First-principles data

* Fr2Te3 (No. 36): PET-MAD-S 1.6 (machine-learned potential) E_form -0.85 eV/atom
* BaGeP2 (No. 122): r2SCAN+D3(BJ) (remark: doubtful: it includes the strain energy of another functional's geometry) E_form -0.71 eV/atom
* WGe2 (No. 139): HSE06 (remark: doubtful: it includes the strain energy of another functional's geometry) E_form 0.06 eV/atom
* GaAlInSe3 (No. 8): PET-OMAD-S+D3(BJ) (machine-learned potential) E_form -0.50 eV/atom